Relaxed structures from a DFT study of these cases:
- P on Si's site with added H near the interface of SiO2 on the polar faces of 4H-SiC
- P on Si's site near the interface of SiO2 on the polar faces of 4H-SiC

They can include metastable forms and reference structures, such as a clean host or a free molecule. Learned potentials proposed many of the starting structures, and made any amorphous part.

A periodic cell (C91H9O63PSi119, charge +2), relaxed in r2SCAN:
283
Lattice="11.0972 0 0 -0.4268 11.089 0 -0.8096 0.6209 25.9901" pbc="T T T"
C 4.062 4.631 0.501
C 4.932 1.631 0.643
C 3.172 7.622 0.621
C 7.961 1.037 0.73
C 0.972 5.298 0.72
C 6.159 6.86 0.695
C 8.278 9.023 0.697
C 10.851 0.109 0.757
C 1.887 2.379 0.754
C 10.013 3.047 0.78
C 7.033 3.886 0.773
C 9.185 6.063 0.809
C 0.185 8.286 0.798
C 5.304 9.813 0.779
C 2.318 10.557 0.752
Si 3.627 2.896 1.221
Si 2.755 5.85 1.155
Si 6.595 2.171 1.336
Si 5.738 5.127 1.281
Si 7.855 7.317 1.339
Si 4.878 8.081 1.319
Si 1.898 8.815 1.329
Si 7.035 10.318 1.255
Si 4.033 11.04 1.349
Si 1.46 0.657 1.366
Si 0.605 3.576 1.37
Si 8.739 4.313 1.378
Si -0.224 6.582 1.424
Si 9.984 9.496 1.364
Si 9.634 1.361 1.483
C 2.751 5.841 3.123
C 6.595 2.148 3.233
C 3.62 2.895 3.161
C 5.729 5.108 3.192
C 7.877 7.315 3.231
C 4.879 8.069 3.214
C 1.906 8.802 3.228
C 7.035 10.308 3.188
C 4.035 11.033 3.239
C 1.47 0.665 3.257
C 9.602 1.385 3.326
C 0.619 3.606 3.258
C 8.736 4.353 3.259
C -0.22 6.569 3.286
C 10.002 9.518 3.256
Si 6.172 0.425 3.846
Si 3.185 1.176 3.843
Si 5.31 3.384 3.829
Si 2.341 4.124 3.808
Si 7.439 5.59 3.841
Si 4.449 6.337 3.808
Si 1.498 7.069 3.838
Si 6.594 8.568 3.82
Si 3.607 9.304 3.849
Si 0.211 1.893 3.907
Si 8.299 2.629 3.877
Si 10.446 4.841 3.879
Si 9.583 7.801 3.875
Si 0.621 10.023 3.866
Si 8.728 10.748 3.884
C 5.313 3.379 5.744
C 2.342 4.125 5.735
C 7.442 5.592 5.745
C 4.455 6.341 5.729
C 1.494 7.072 5.748
C 6.593 8.562 5.734
C 6.172 0.414 5.755
C 3.185 1.171 5.762
C 0.201 1.896 5.793
C 8.297 2.629 5.769
C 10.442 4.847 5.769
C 9.585 7.804 5.77
C 3.609 9.302 5.76
C 0.625 10.027 5.774
C 8.727 10.752 5.779
Si 5.731 5.108 6.348
Si 7.867 7.322 6.349
Si 4.888 8.065 6.346
Si 1.48 0.669 6.389
Si 9.579 1.394 6.374
Si 6.586 2.137 6.365
Si 3.611 2.894 6.372
Si 0.638 3.628 6.37
Si 8.728 4.358 6.362
Si 2.762 5.843 6.369
Si -0.216 6.575 6.36
Si 1.909 8.796 6.375
Si 10.014 9.528 6.384
Si 7.02 10.274 6.379
Si 4.039 11.025 6.372
C 7.863 7.328 8.245
C 1.476 0.674 8.294
C 9.575 1.391 8.26
C 6.578 2.127 8.266
C 3.609 2.889 8.288
C 0.642 3.631 8.263
C 8.73 4.355 8.253
C 5.726 5.112 8.252
C 2.761 5.847 8.289
C -0.213 6.581 8.25
C 4.893 8.068 8.268
C 1.914 8.798 8.291
C 10.019 9.534 8.282
C 7.019 10.276 8.296
C 4.034 11.022 8.306
Si 10.037 3.107 8.849
Si 6.995 3.857 8.835
Si 9.165 6.107 8.823
Si 7.875 0.92 8.906
Si 4.877 1.663 8.92
Si 1.903 2.407 8.919
Si 4.031 4.61 8.911
Si 1.05 5.349 8.907
Si 6.165 6.829 8.863
Si 3.199 7.568 8.894
Si 0.202 8.296 8.896
Si 8.314 9.038 8.891
Si 5.313 9.787 8.875
Si 2.321 10.531 8.897
Si -0.668 11.267 8.901
C 10.044 3.093 10.72
C 6.981 3.841 10.696
C 9.156 6.111 10.681
C 7.861 0.904 10.829
C 1.896 2.418 10.84
C 4.033 4.617 10.832
C 1.054 5.354 10.828
C 6.143 6.831 10.807
C 3.259 7.581 10.848
C 0.225 8.285 10.797
C 8.354 9.016 10.795
C 5.424 9.604 10.831
C 2.284 10.53 10.802
C -0.685 11.273 10.805
C 4.867 1.674 10.871
Si 8.73 4.348 11.118
Si 1.418 0.704 11.429
Si 5.765 5.06 11.41
Si -0.26 6.56 11.414
Si 7.907 7.292 11.407
Si 1.9 8.802 11.446
Si 10.051 9.534 11.413
Si 9.578 1.429 11.47
Si 6.607 2.16 11.476
Si 3.569 2.937 11.525
Si 0.591 3.63 11.473
Si 2.759 5.831 11.48
P 4.92 7.972 11.468
Si 7.147 10.247 11.451
Si 3.759 11.226 11.573
H 5.081 10.192 11.708
C 8.731 4.339 12.843
C 1.463 0.69 13.285
C 5.81 5.079 13.278
C -0.292 6.537 13.315
C 7.901 7.267 13.291
C 4.915 8.049 13.33
C 1.867 8.804 13.306
C 10.017 9.56 13.283
C 7.018 10.277 13.324
C 9.572 1.454 13.449
C 6.611 2.182 13.402
C 0.553 3.632 13.426
C 2.773 5.867 13.379
C 3.993 11.006 13.419
C 3.57 2.938 13.488
Si 7.633 5.435 13.824
Si 8.351 2.886 13.913
Si 10.185 4.797 13.878
Si 4.543 6.278 13.934
Si 1.407 7.078 13.924
Si 9.595 7.817 13.876
Si 0.607 10.058 13.917
Si 6.175 0.444 13.986
Si 3.125 1.187 14.02
Si 0.209 1.885 14.024
Si 5.341 3.42 13.997
Si 6.683 8.525 13.963
Si 3.529 9.22 14.033
Si 8.731 10.78 13.96
Si 2.223 4.208 14.08
C 8.709 4.414 15.174
H 1.25 7.174 15.367
O 4.813 6.202 15.548
O 9.512 7.945 15.499
O 6.037 0.409 15.587
O 2.94 1.04 15.635
O 5.51 3.655 15.614
O 6.96 8.56 15.589
O 3.375 8.915 15.632
O 0.673 10.223 15.556
O 8.71 10.51 15.581
O 0.42 1.67 15.673
O 1.961 4.503 15.68
Si 8.457 9.002 16.164
Si 1.508 0.556 16.271
H 8.686 4.456 16.26
Si 5.186 4.951 16.547
Si 2.378 5.152 17.127
O 2.427 6.769 17.086
Si 3.092 8.251 17.128
Si 6.219 0.725 17.165
H 10.411 1.817 17.157
O 7.444 1.765 17.299
O 3.867 4.6 17.399
O 6.271 5.322 17.669
O 8.722 8.948 17.722
O 4.877 1.421 17.752
O 4.553 8.164 17.786
O 1.625 0.433 17.861
O 6.092 10.375 17.855
O 9.995 1.513 17.973
O 2.112 9.15 18.038
O 1.49 4.594 18.348
Si 8.583 2.145 18.395
O 8.703 3.769 18.499
O 8.941 6.469 18.692
Si 5.578 9.054 18.657
Si 8.38 7.967 18.968
Si 1.472 10.328 18.964
Si 4.555 2.208 19.146
O 6.768 8.049 19.077
O 2.997 2.615 19.255
Si 5.888 5.036 19.271
O 5.506 3.472 19.363
Si 8.705 5.063 19.484
O 0.056 9.983 19.639
Si 1.884 3.701 19.668
O 8.122 1.446 19.778
H 4.825 5.91 19.754
O 4.829 9.562 19.974
O 7.234 5.218 20.147
O 0.536 2.979 20.199
O 2.492 10.671 20.188
O 4.956 1.168 20.305
O 9.048 8.566 20.291
O 9.815 4.852 20.626
Si 4.047 10.769 20.689
Si 10.087 9.682 20.823
O 2.439 4.648 20.886
Si 8.657 1.159 21.276
Si -0.512 3.588 21.295
O 9.245 10.981 21.289
O 9.517 2.466 21.716
O 1.052 6.699 21.751
O -0.226 9.032 22.08
O 7.348 0.921 22.216
Si 1.648 5.248 22.179
O 4.519 10.659 22.232
O 0.408 4.214 22.495
Si 0.196 7.638 22.756
Si 5.622 11.516 23.075
O 9.966 6.797 23.198
O 2.528 5.514 23.512
O 5.221 1.565 23.835
O 1.142 7.914 24.049
O 8.829 4.462 24.098
O 4.111 3.699 24.222
O 9.766 2.032 24.311
O 5.085 5.986 24.311
O 3.94 8.18 24.265
O 6.685 8.24 24.276
O 2.393 10.116 24.331
O 8.711 10.373 24.328
O 6.158 10.648 24.316
O 0 11.233 24.328
O 2.618 1.586 24.365
Si 9.591 5.878 24.465
Si 3.681 5.176 24.6
Si 4.073 2.203 24.743
Si 5.325 7.51 24.811
Si 2.445 8.559 24.756
Si 7.32 9.665 24.829
Si 1.5 11.317 24.893
Si 9.633 11.625 24.876
Si 8.797 3.121 25.036
O 7.446 2.138 25.324
O -0.093 5.657 25.283
O 8.556 6.768 25.354
H 0.996 3.011 25.648
H 6.254 4.495 25.668
H -0.644 8.859 25.692
H 4.461 10.444 25.676

A periodic cell (C91H9O63PSi119, charge +2), relaxed in r2SCAN:
283
Lattice="11.0972 0 0 -0.4268 11.089 0 -0.8096 0.6209 25.9901" pbc="T T T"
C 4.058 4.624 0.498
C 4.927 1.623 0.638
C 3.169 7.615 0.622
C 7.955 1.03 0.727
C 0.967 5.29 0.718
C 6.155 6.853 0.694
C 8.273 9.016 0.695
C 2.313 10.549 0.748
C 10.846 0.101 0.754
C 1.881 2.371 0.751
C 10.008 3.04 0.776
C 7.028 3.878 0.771
C 9.179 6.055 0.807
C 0.179 8.278 0.795
C 5.299 9.805 0.775
Si 3.622 2.887 1.218
Si 2.75 5.842 1.153
Si 6.59 2.163 1.334
Si 5.734 5.119 1.28
Si 7.85 7.31 1.339
Si 4.874 8.074 1.319
Si 1.892 8.807 1.327
Si 7.029 10.31 1.253
Si 4.028 11.032 1.346
Si 1.454 0.65 1.363
Si 0.6 3.568 1.367
Si 8.733 4.305 1.376
Si -0.23 6.574 1.422
Si 9.978 9.489 1.363
Si 9.628 1.353 1.481
C 2.744 5.831 3.119
C 6.588 2.14 3.23
C 3.614 2.887 3.157
C 5.723 5.1 3.19
C 7.87 7.307 3.229
C 4.872 8.061 3.212
C 1.898 8.794 3.225
C 7.027 10.3 3.185
C 4.028 11.025 3.234
C 1.462 0.657 3.253
C 9.595 1.377 3.324
C 0.612 3.597 3.255
C 8.729 4.345 3.257
C -0.228 6.56 3.283
C 9.993 9.51 3.253
Si 6.164 0.418 3.845
Si 3.178 1.167 3.84
Si 5.303 3.375 3.827
Si 2.333 4.113 3.804
Si 7.432 5.583 3.84
Si 4.441 6.328 3.805
Si 1.49 7.06 3.834
Si 6.586 8.56 3.819
Si 3.599 9.296 3.846
Si 0.203 1.884 3.905
Si 8.292 2.621 3.876
Si 10.438 4.832 3.876
Si 9.575 7.793 3.873
Si 0.612 10.015 3.863
Si 8.719 10.74 3.883
C 5.305 3.37 5.742
C 2.334 4.112 5.73
C 7.434 5.585 5.744
C 4.445 6.331 5.723
C 1.484 7.061 5.743
C 6.583 8.555 5.732
C 6.162 0.406 5.751
C 3.176 1.161 5.757
C 0.192 1.886 5.791
C 8.289 2.621 5.768
C 10.434 4.838 5.766
C 9.575 7.796 5.768
C 3.598 9.293 5.753
C 0.612 10.019 5.77
C 8.715 10.744 5.777
Si 5.722 5.1 6.345
Si 7.856 7.316 6.347
Si 4.876 8.056 6.339
Si 1.472 0.658 6.388
Si 9.57 1.385 6.374
Si 6.578 2.128 6.365
Si 3.605 2.881 6.371
Si 0.631 3.617 6.367
Si 8.72 4.349 6.36
Si 2.753 5.83 6.361
Si -0.227 6.566 6.357
Si 1.897 8.787 6.368
Si 10.001 9.521 6.383
Si 7.007 10.268 6.378
Si 4.029 11.015 6.372
C -0.226 6.571 8.248
C 7.85 7.324 8.245
C 1.47 0.661 8.292
C 9.566 1.382 8.262
C 6.572 2.119 8.264
C 3.605 2.874 8.286
C 0.634 3.618 8.259
C 8.72 4.348 8.253
C 5.717 5.104 8.25
C 2.749 5.83 8.278
C 4.874 8.055 8.255
C 1.895 8.788 8.277
C 10.001 9.527 8.283
C 7.003 10.269 8.294
C 4.026 11.009 8.292
Si 10.029 3.098 8.845
Si 6.985 3.849 8.833
Si 9.15 6.102 8.821
Si 7.864 0.91 8.909
Si 4.875 1.643 8.93
Si 1.9 2.393 8.916
Si 4.023 4.595 8.906
Si 1.04 5.336 8.897
Si 6.149 6.826 8.855
Si 3.175 7.555 8.868
Si 0.184 8.29 8.886
Si 8.29 9.038 8.892
Si 5.298 9.77 8.886
Si 2.318 10.516 8.903
Si -0.673 11.259 8.9
C 10.039 3.09 10.718
C 6.97 3.85 10.696
C 9.135 6.114 10.685
C 7.857 0.905 10.841
C 1.899 2.404 10.833
C 4.028 4.595 10.828
C 1.045 5.344 10.821
C 6.11 6.864 10.809
C 3.216 7.569 10.814
C 0.186 8.282 10.788
C 8.292 9.037 10.807
C 2.313 10.517 10.805
C -0.678 11.268 10.804
C 4.875 1.627 10.875
C 5.285 9.716 10.851
Si 8.72 4.344 11.114
Si 1.459 0.676 11.412
Si 5.748 5.073 11.399
Si -0.27 6.553 11.397
Si 7.881 7.307 11.393
P 4.854 8.043 11.385
Si 1.868 8.809 11.415
Si 10.014 9.542 11.398
Si 9.58 1.419 11.457
Si 6.591 2.156 11.462
Si 3.589 2.883 11.506
Si 0.597 3.615 11.459
Si 2.757 5.815 11.46
Si 7.032 10.261 11.452
Si 3.991 10.991 11.489
C 8.732 4.327 12.842
C 1.472 0.679 13.272
C 5.817 5.082 13.275
C -0.281 6.513 13.305
C 7.937 7.238 13.309
C 4.742 8.034 13.252
C 1.805 8.79 13.286
C 10.003 9.559 13.276
C 9.587 1.459 13.445
C 6.611 2.167 13.402
C 0.564 3.627 13.417
C 2.786 5.86 13.367
C 7.039 10.279 13.369
C 4.006 10.962 13.413
C 3.579 2.917 13.476
H 5.417 8.88 13.507
Si 7.638 5.401 13.837
Si 8.352 2.868 13.908
Si 10.192 4.776 13.871
Si 4.546 6.26 13.94
Si 1.41 7.057 13.914
Si 9.661 7.811 13.883
Si 0.59 10.064 13.902
Si 6.151 0.434 14.008
Si 3.151 1.15 13.984
Si 0.234 1.881 14.012
Si 5.34 3.408 13.986
Si 3.413 9.246 14.029
Si 8.77 10.806 13.971
Si 2.24 4.189 14.066
Si 7.001 8.568 14.078
C 8.718 4.393 15.176
H 1.259 7.145 15.359
O 4.841 6.218 15.549
O 9.628 7.964 15.512
O 0.668 10.218 15.544
O 6.048 0.423 15.609
O 2.961 1.009 15.61
O 5.515 3.661 15.604
O 3.349 8.898 15.62
O 8.802 10.54 15.601
O 0.445 1.671 15.665
O 1.986 4.496 15.669
O 7.119 8.568 15.686
Si 8.637 9.044 16.232
Si 1.53 0.55 16.256
H 8.695 4.432 16.262
Si 5.203 4.95 16.543
Si 2.393 5.142 17.119
O 2.45 6.76 17.087
Si 3.097 8.247 17.128
Si 6.236 0.755 17.178
H 10.433 1.827 17.154
O 7.461 1.796 17.305
O 3.885 4.6 17.396
O 6.29 5.314 17.664
O 4.892 1.447 17.761
O 4.575 8.199 17.757
O 8.877 8.98 17.785
O 1.213 11.507 17.848
O 6.128 10.406 17.863
O 10.012 1.519 17.966
O 2.111 9.132 18.044
O 1.5 4.585 18.336
Si 8.607 2.158 18.4
O 8.731 3.781 18.509
Si 5.607 9.076 18.639
O 8.977 6.482 18.704
Si 8.432 7.982 18.993
O 6.818 8.078 19.017
Si 1.481 10.322 18.963
Si 4.564 2.219 19.162
O 3.003 2.615 19.265
Si 5.903 5.047 19.27
O 5.507 3.489 19.389
Si 8.726 5.075 19.493
Si 1.887 3.704 19.668
H 4.846 5.94 19.736
O 0.069 9.984 19.654
O 8.143 1.45 19.777
O 4.86 9.561 19.964
O 7.25 5.238 20.141
O 0.537 2.986 20.198
O 2.514 10.663 20.176
O 4.969 1.168 20.308
O 9.058 8.565 20.341
O 9.826 4.864 20.643
Si 4.068 10.763 20.683
Si -0.991 9.69 20.848
O 2.44 4.659 20.879
Si 8.667 1.164 21.282
Si -0.504 3.593 21.303
O 9.262 10.992 21.298
O 9.52 2.475 21.72
O 1.05 6.7 21.753
O -0.205 9.041 22.102
O 7.354 0.921 22.213
Si 1.655 5.253 22.179
O 4.535 10.648 22.225
O 0.422 4.212 22.5
Si 0.198 7.635 22.767
Si 5.628 11.514 23.075
O 9.963 6.796 23.199
O 2.537 5.518 23.507
O 5.216 1.561 23.825
O 8.828 4.455 24.092
O 1.142 7.897 24.061
O 4.104 3.692 24.216
O 9.758 2.023 24.308
O 5.087 5.978 24.311
O 3.938 8.172 24.265
O 6.68 8.236 24.272
O 2.386 10.105 24.326
O 8.71 10.363 24.326
O 6.162 10.647 24.316
O -0.004 11.23 24.324
O 2.617 1.575 24.359
Si 9.585 5.872 24.463
Si 3.683 5.17 24.6
Si 4.07 2.196 24.739
Si 5.324 7.503 24.812
Si 2.444 8.551 24.761
Si 7.318 9.658 24.829
Si 1.496 11.309 24.891
Si 9.629 11.617 24.876
Si 8.791 3.115 25.034
O 7.439 2.133 25.32
O -0.099 5.65 25.28
O 8.547 6.759 25.351
H 0.99 3.003 25.645
H 6.25 4.487 25.666
H -0.652 8.852 25.69
H 4.456 10.435 25.672

A periodic cell (C91H9O63PSi119, charge +2), relaxed in r2SCAN:
283
Lattice="11.0972 0 0 -0.4268 11.089 0 -0.8096 0.6209 25.9901" pbc="T T T"
C 4.058 4.624 0.496
C 4.925 1.626 0.641
C 3.169 7.613 0.617
C 7.958 1.028 0.724
C 1.884 2.37 0.75
C 0.97 5.289 0.715
C 6.157 6.851 0.689
C 8.275 9.014 0.692
C 2.315 10.547 0.747
C 10.849 0.1 0.752
C 10.011 3.038 0.774
C 7.031 3.877 0.766
C 9.182 6.054 0.804
C 0.181 8.277 0.792
C 5.301 9.805 0.773
Si 3.622 2.889 1.22
Si 2.752 5.842 1.152
Si 6.593 2.162 1.33
Si 5.736 5.118 1.275
Si 7.852 7.308 1.335
Si 4.876 8.073 1.315
Si 1.894 8.806 1.325
Si 7.032 10.309 1.251
Si 4.03 11.031 1.345
Si 1.457 0.649 1.362
Si 0.603 3.567 1.366
Si 8.736 4.304 1.373
Si -0.227 6.573 1.419
Si 9.981 9.487 1.36
Si 9.632 1.352 1.479
C 2.749 5.831 3.117
C 6.593 2.138 3.225
C 3.617 2.886 3.156
C 5.728 5.098 3.185
C 7.875 7.306 3.225
C 4.877 8.059 3.207
C 1.904 8.793 3.222
C 10 9.509 3.25
C 7.033 10.299 3.182
C 4.033 11.024 3.232
C 1.467 0.656 3.252
C 9.601 1.375 3.321
C 0.618 3.597 3.254
C 8.735 4.343 3.253
C -0.222 6.559 3.279
Si 6.17 0.416 3.841
Si 3.183 1.166 3.839
Si 5.309 3.374 3.823
Si 2.339 4.114 3.804
Si 7.438 5.581 3.834
Si 4.447 6.327 3.801
Si 1.497 7.06 3.832
Si 6.592 8.559 3.814
Si 3.605 9.295 3.844
Si 0.209 1.883 3.904
Si 8.297 2.619 3.872
Si 10.444 4.831 3.874
Si 9.582 7.792 3.869
Si 0.618 10.014 3.862
Si 8.725 10.738 3.88
C 6.169 0.404 5.747
C 5.313 3.367 5.736
C 2.343 4.114 5.73
C 7.443 5.582 5.737
C 4.454 6.329 5.718
C 1.494 7.062 5.741
C 6.592 8.553 5.726
C 3.184 1.16 5.755
C 0.2 1.885 5.789
C 8.296 2.619 5.763
C 10.443 4.838 5.763
C 9.587 7.795 5.762
C 3.607 9.292 5.751
C 0.622 10.017 5.77
C 8.724 10.742 5.774
Si 5.731 5.096 6.336
Si 7.868 7.314 6.338
Si 4.885 8.054 6.336
Si 1.481 0.657 6.387
Si 9.578 1.384 6.37
Si 6.585 2.126 6.36
Si 3.614 2.88 6.369
Si 0.639 3.617 6.365
Si 8.728 4.348 6.354
Si 2.763 5.833 6.362
Si -0.215 6.566 6.353
Si 1.908 8.786 6.37
Si 10.012 9.519 6.382
Si 7.015 10.266 6.374
Si 4.037 11.014 6.37
C 8.732 4.346 8.245
C 5.728 5.097 8.237
C -0.21 6.573 8.244
C 7.867 7.321 8.23
C 1.479 0.661 8.291
C 9.575 1.381 8.255
C 6.58 2.115 8.258
C 3.616 2.873 8.286
C 0.645 3.62 8.256
C 2.763 5.834 8.282
C 4.89 8.051 8.251
C 1.911 8.787 8.284
C 10.014 9.524 8.282
C 7.013 10.268 8.287
C 4.035 11.007 8.291
Si 10.039 3.097 8.84
Si 6.997 3.845 8.824
Si 9.167 6.099 8.811
Si 6.17 6.816 8.835
Si 7.873 0.91 8.902
Si 4.885 1.64 8.928
Si 1.909 2.394 8.912
Si 4.035 4.596 8.902
Si 1.053 5.338 8.897
Si 3.196 7.558 8.881
Si 0.201 8.289 8.892
Si 8.3 9.035 8.885
Si 5.308 9.767 8.884
Si 2.328 10.517 8.903
Si -0.666 11.258 8.896
C 10.049 3.087 10.711
C 6.983 3.842 10.687
C 9.163 6.108 10.669
C 7.864 0.908 10.827
C 1.905 2.407 10.83
C 4.039 4.597 10.824
C 1.061 5.348 10.819
C 6.151 6.838 10.764
C 3.258 7.577 10.848
C 0.213 8.286 10.802
C 8.299 9.035 10.792
C 5.296 9.71 10.847
C 2.317 10.524 10.811
C -0.675 11.269 10.799
C 4.881 1.622 10.883
Si 8.733 4.343 11.105
Si 1.454 0.684 11.405
Si 5.765 5.063 11.388
Si -0.252 6.554 11.402
Si 7.911 7.294 11.379
P 4.944 8.015 11.38
Si 1.901 8.819 11.431
Si 10.014 9.541 11.389
Si 7.034 10.267 11.444
Si 9.58 1.419 11.453
Si 6.602 2.153 11.461
Si 3.594 2.89 11.498
Si 0.602 3.62 11.454
Si 2.77 5.823 11.461
Si 3.991 10.982 11.488
C 8.736 4.326 12.831
C 5.093 7.917 13.226
C 1.445 0.698 13.269
C 5.822 5.064 13.264
C -0.273 6.529 13.311
C 7.948 7.241 13.267
C 1.804 8.823 13.326
C 9.97 9.56 13.263
C 6.995 10.27 13.332
C 9.566 1.451 13.443
C 6.607 2.163 13.403
C 0.556 3.635 13.412
C 2.781 5.879 13.367
C 3.973 11.018 13.44
C 3.57 2.951 13.473
H 4.513 8.811 13.475
Si 7.644 5.422 13.81
Si 8.348 2.876 13.902
Si 10.188 4.789 13.865
Si 4.553 6.243 13.918
Si 1.41 7.067 13.931
Si 9.615 7.804 13.864
Si 6.768 8.495 13.934
Si 0.513 10.094 13.892
Si 8.699 10.785 13.95
Si 6.161 0.427 14.008
Si 3.108 1.222 13.978
Si 0.198 1.896 14.005
Si 5.347 3.409 13.986
Si 2.223 4.214 14.062
Si 3.154 9.557 14.267
C 8.714 4.405 15.164
H 1.27 7.16 15.375
O 4.797 6.207 15.539
O 9.541 7.949 15.489
O 0.649 10.235 15.537
O 6.034 0.403 15.61
O 2.932 1.007 15.602
O 5.503 3.662 15.605
O 6.986 8.526 15.57
O 8.707 10.505 15.573
O 0.42 1.689 15.662
O 1.96 4.511 15.667
O 3.286 8.994 15.748
H 8.69 4.45 16.25
Si 8.473 8.993 16.154
Si 1.491 0.571 16.261
Si 5.178 4.955 16.538
H 10.396 1.854 17.145
Si 2.366 5.136 17.124
O 2.401 6.76 17.116
Si 6.21 0.729 17.182
Si 3.037 8.239 17.233
O 7.433 1.768 17.319
O 3.859 4.601 17.393
O 6.259 5.33 17.663
O 8.717 8.944 17.715
O 4.861 1.426 17.755
O 4.523 8.167 17.817
O 1.205 11.512 17.846
O 6.072 10.377 17.874
O 9.993 1.53 17.959
O 2.047 9.117 18.136
O 1.475 4.57 18.337
Si 8.582 2.151 18.403
O 8.696 3.775 18.507
O 8.932 6.479 18.702
Si 5.562 9.061 18.681
Si 8.37 7.977 18.97
Si 1.44 10.359 19.002
O 6.756 8.056 19.082
Si 4.545 2.212 19.15
O 2.985 2.609 19.263
Si 5.878 5.043 19.267
O 5.492 3.48 19.361
Si 8.696 5.071 19.491
Si 1.87 3.696 19.671
H 4.815 5.919 19.747
O 0.017 10.056 19.67
O 8.133 1.442 19.783
O 4.799 9.564 19.99
O 7.222 5.224 20.145
O 0.521 2.979 20.205
O 2.474 10.707 20.208
O 4.958 1.174 20.305
O 9.032 8.59 20.29
O 9.807 4.863 20.631
Si 4.034 10.784 20.704
Si 10.061 9.701 20.85
O 2.427 4.654 20.877
Si 8.642 1.173 21.294
Si -0.522 3.598 21.302
O 9.216 10.987 21.338
O 9.501 2.483 21.724
O 1.045 6.704 21.744
O -0.238 9.03 22.084
O 7.326 0.946 22.22
Si 1.644 5.256 22.177
O 4.506 10.673 22.243
O 0.406 4.221 22.496
Si 0.188 7.636 22.758
Si 5.614 11.524 23.088
O 9.96 6.79 23.194
O 2.528 5.523 23.504
O 5.218 1.569 23.853
O 1.136 7.91 24.047
O 8.83 4.451 24.09
O 4.086 3.693 24.212
O 9.767 2.022 24.305
O 5.082 5.976 24.306
O 3.936 8.169 24.259
O 6.679 8.233 24.268
O 2.391 10.107 24.325
O 8.707 10.363 24.323
O 6.158 10.641 24.312
O -0.004 11.219 24.323
O 2.61 1.575 24.36
Si 9.587 5.868 24.462
Si 3.674 5.173 24.597
Si 4.058 2.202 24.748
Si 5.322 7.501 24.807
Si 2.442 8.551 24.754
Si 7.317 9.656 24.826
Si 1.496 11.306 24.891
Si 9.631 11.614 24.873
Si 8.798 3.111 25.032
O 7.449 2.126 25.318
O -0.095 5.651 25.277
O 8.549 6.757 25.347
H 0.993 3.002 25.644
H 6.253 4.485 25.66
H -0.648 8.851 25.687
H 4.457 10.436 25.67
